GGA-PBEsol predicts that a neutral Pt vacancy (site 2 of 4) in Pt9In2Bi in P4/mmm (24-atom cell) has a density of states within about 0.4 eV of the Fermi level of 0.476 states/eV per atom. r²SCAN gives Sn substituting for Ge (site 2 of 4) in Ta5V5Ge6 in Amm2 (1 in 12) a density of states within about 0.4 eV of the Fermi level of 0.610 states/eV per atom. GGA-PBEsol predicts that CaMg$_2$NZn in P4/mmm has a density of states within about 0.4 eV of the Fermi level of 0.458 states/eV per atom, a shear modulus (Hill average) of 43.00 GPa, a Young's modulus (Hill average) of 105.5 GPa, a highest zone-centre vibration of the computed cell of 450.2 cm⁻¹, a Poisson's ratio (Hill average) of 0.227 and a longitudinal speed of sound in a polycrystal of 6.208 km/s. r²SCAN predicts that a neutral vacancy on the Rh sublattice in BMgPtRh$_2$ in P4/mmm (30 atoms/cell) has a density of states within about 0.4 eV of the Fermi level of 0.582 states/eV per atom.